First-principles data

Crystal & Space group & System & Theory & Remark & Result \\
\hline
Hf$_3$MgN$_4$ & No. 221 & sheared by +3.6% between the [001] and [110] axes & LAK & - & electronic DOS in a window of about ±0.2 eV centered on the Fermi energy 0.142 states/eV per atom; strain energy 8.104 meV atom⁻¹; shear stress component 6.384 GPa \\
NiRuCaO$_6$ & No. 149 & keeping the BaRuNiO$_6$ lattice & HSE06 & doubtful: the run may have ended in a false, metastable or unconverged electronic or spin state & electronic DOS in a window of about ±0.2 eV centered on the Fermi energy 0.181 states/eV per atom \\